{"compound": "clean Mo(110)", "system": "reaction Ru(EtCp)(dmpd) → Ru(EtCp)* + dmpd* (Ru(EtCp)(dmpd) = (2,4-dimethylpentadienyl)(ethylcyclopentadienyl)ruthenium), at a gas pressure of 10 Pa, in a 1.12 nm² simulation cell", "method": "transition-state theory on rev-vdW-DF2//r2SCAN+rVV10", "remark": "this method missed its lab check on sticking probabilities; a higher saddle may lie on the way; crowded by its periodic images; the adsorbed molecule has a nearly broken bond; with estimated vibrations", "common logarithm of the forward reaction rate coefficient (per second, from the adsorbed state) at 250 °C": 5.1}
{"compound": "TiN(111), with a full layer of O in the places of the next N, and H on one O in three", "system": "(1,3-cyclohexadiene)(p-cymene)ruthenium adsorbed, 0.93 nm² cell", "method": "RPBE//r2SCAN+rVV10", "remark": "not checked against measurements; crowded by its periodic images", "energy change on adsorption of the intact molecule (negative if bound) [eV]": 0.36}
{"compound": "amorphous HfO2 with 6.7 OH per nm², carrying the product of Mo(cht)(CO)3 → Mo(cht)(CO)2* + CO", "system": "reaction Mo(cht)(CO)2* + H2 → Mo(cht)(CO)(H2)* + CO (with further changes of bonds), 1.19 nm² cell", "method": "HSE06-D3(BJ)//r2SCAN+rVV10", "remark": "not checked against measurements; a higher saddle may lie on the way; a lower path may exist; one patch of a glass that a learned potential made; the precursor's own reaction is doubtful; the reference surface relaxed to a lower form; the surface rearranged as it relaxed", "ΔE‡ (from the adsorbed state) [eV]": 2.51, "TS energy relative to separated reactants [eV]": 2.39}
{"compound": "methylated amorphous SiO2 (a model of SiOCH), with 2.8 Si-CH3 and 1.4 OH per nm²", "system": "reaction [C7H18NO2Si]* + Ru(tmm)(CO)3 → [C7H18NO2Si]Ru(tmm)(CO)2* + CO (Ru(tmm)(CO)3 = tricarbonyl(trimethylenemethane)ruthenium) at a full inhibitor layer of (3-aminopropyl)triethoxysilane (bound by APTES + H* → SiC7H18NO2* + C2H6O; 0.7 per nm²), 1.45 nm² cell, gas at 10 Pa", "method": "transition-state theory on HSE06-D3(BJ)//r2SCAN+rVV10", "remark": "not checked against measurements; one patch of a glass that a learned potential made; the slab may have a lower form; with estimated vibrations", "Arrhenius activation energy for product desorption into the gas phase at 250 °C [eV]": 0.17, "log10 of the desorption rate constant of the gaseous product in s⁻¹ at 250 °C": 12.3}
{"compound": "clean Ru(0001)", "system": "reaction [CH2O3S]H* + RuO4 → [CH2O3S]ORuO2(OH)* at a full inhibitor layer of methanesulfonic acid (bound by MeSO3H → CH3SO3* + ½ H2; 5.7 per nm²), at a gas pressure of 10 Pa, in a 1.57 nm² simulation cell", "method": "transition-state theory on optB88-vdW//r2SCAN+rVV10", "remark": "not checked against measurements; each molecule is taken to wait as the bound ion; the adsorbed precursor is ionized, so this holds only at about one per cell; with estimated vibrations", "log10 of the net turnover frequency in s⁻¹ at 350 °C, neglecting competing reactions": -0.9}
{"compound": "clean W(110)", "system": "dimethylbis(methylcyclopentadienyl)hafnium adsorbed on a full inhibitor layer of butanethiol (bound by BuSH → C4H9S* + ½ H2; 6.1 per nm²), at a gas pressure of 10 Pa, in a 1.48 nm² simulation cell", "method": "transition-state theory on r2SCAN+rVV10", "remark": "not checked against measurements; with estimated vibrations", "common logarithm of the fraction of sites occupied by the intact molecule at equilibrium at 250 °C, disregarding reactions": -10.4}
{"compound": "clean Cu(100)", "system": "reaction Ru(tmm)(CO)3 → Ru(tmm)(CO)2* + CO* (Ru(tmm)(CO)3 = tricarbonyl(trimethylenemethane)ruthenium) at a full inhibitor layer of (dimethylamino)trimethylsilane (bound by SiMe3(NMe2) → SiC5H14N* + ½ H2; 2.0 per nm²), at a gas pressure of 10 Pa, in a 1.01 nm² simulation cell", "method": "transition-state theory on rev-vdW-DF2//r2SCAN+rVV10", "remark": "not checked against measurements; the product can fall back, so it assumes a further step that takes 1 s; with estimated vibrations", "log10 of the net turnover frequency in s⁻¹ at 150 °C, neglecting competing reactions": -22.6, "log10 of the net turnover frequency in s⁻¹ at 250 °C, neglecting competing reactions": -20.7, "log10 of the net turnover frequency in s⁻¹ at 350 °C, neglecting competing reactions": -19.5}
{"compound": "a-Si3N4 (F: 4.3 nm⁻², NH: 4.3 nm⁻²)", "system": "reaction N-H* + Ru(EtCp)2 → N-Ru(EtCp)* + EtCpH (Ru(EtCp)2 = bis(ethylcyclopentadienyl)ruthenium), at a gas pressure of 10 Pa, in a 1.16 nm² simulation cell", "method": "transition-state theory on rev-vdW-DF2//r2SCAN+rVV10", "remark": "this method missed its lab check on sticking probabilities; crowded by its periodic images; its edge-sharing tetrahedra may be unusually reactive; one patch of a glass that a learned potential made; the product can fall back, so it assumes a further step that takes 1 s; the slab has a lower form", "log10 of the net turnover frequency in s⁻¹ at 150 °C, neglecting competing reactions": -22.2, "log10 of the net turnover frequency in s⁻¹ at 250 °C, neglecting competing reactions": -17.2, "log10 of the net turnover frequency in s⁻¹ at 350 °C, neglecting competing reactions": -14.0, "log10 of the net turnover frequency in s⁻¹ at 450 °C, neglecting competing reactions": -12.0}
{"compound": "clean Co(0001)", "system": "reaction MoCl5 → MoCl5* (between the inhibitors) at a full inhibitor layer of butanal (bound by butanal → C4H7O* + ½ H2; 6.1 per nm²), less one molecule per cell,, at a gas pressure of 10 Pa, in a 1.47 nm² simulation cell", "method": "transition-state theory on r2SCAN+rVV10", "remark": "not checked against measurements; from a constrained structure, not a true saddle; the adsorbed precursor is ionized, so this holds only at about one per cell; the inhibitors move aside, over an unknown barrier; the reference layer relaxed to a lower form; the top may be a constrained point on the way into the layer; with estimated vibrations", "Arrhenius activation energy at 400 °C, relative to the adsorbed state [eV]": 0.49, "log10 of the attempt frequency for reaction from the adsorbed state in s⁻¹ at 400 °C": 12.5, "common logarithm of the forward reaction rate coefficient (per second, from the adsorbed state) at 400 °C": 8.8, "log10 of the forward rate per site in s⁻¹ at 400 °C, ignoring the reverse reaction": 4.0}
{"compound": "bare Cu(111) versus amorphous Si2N2O with 1.7 NH2, 3.4 OH and 3.4 NH per nm²", "system": "initial uptake of tetrakis(tert-butoxo)hafnium with no inhibitor, precursor at 10 Pa", "method": "transition-state theory on optB88-vdW//r2SCAN+rVV10 (no better than guessing on published processes)", "remark": "r2SCAN+rVV10 missed its lab check on sticking probabilities; first steps on ideal surfaces, not a film's selectivity; one patch of a glass that a learned potential made; the limits are for a further step that takes 1 s or no time; the slab has a lower form; this approach missed its lab check on selectivity", "lower limit of the common logarithm of the Cu(111)-to-Si2N2O uptake-rate ratio at 250 °C": -4.0, "lower limit of the common logarithm of the Cu(111)-to-Si2N2O uptake-rate ratio at 350 °C": -6.3, "upper end of the range of log10(rate on Cu(111) / rate on Si2N2O) for uptake at 250 °C": -1.0, "upper end of the range of log10(rate on Cu(111) / rate on Si2N2O) for uptake at 350 °C": -1.9}
{"compound": "disordered RuO2 layer on Ru(0001), with 3.8 OH per nm² (a model of ruthenium's native oxide)", "system": "reaction Mo(NtBu)2(NMe2)2 → C12H29MoN4* + H* (by C-H scission; Mo(NtBu)2(NMe2)2 = bis(tert-butylimido)bis(dimethylamido)molybdenum), 1.57 nm² cell", "method": "rev-vdW-DF2//r2SCAN+rVV10", "remark": "r2SCAN+rVV10 missed its lab check on barriers; includes a change of the surface's moments; its electronic state is in doubt; one patch of a glass that a learned potential made", "ΔE‡ (from the adsorbed state) [eV]": 1.07}
{"compound": "amorphous TiO2 film surface with an areal OH density of 4.1/nm²", "system": "reaction O-H* + Mo(C6H6)2 → O-Mo(C6H6)(C6H6·H)*, in-plane cell area 1.46 nm²", "method": "HSE06-D3(BJ)//r2SCAN+rVV10", "remark": "r2SCAN+rVV10 missed its lab check on barriers; a lower path may exist; a structure isn't fully relaxed; one patch of a glass that a learned potential made; the path was followed in a higher electronic state", "TS energy relative to separated reactants [eV]": 0.19}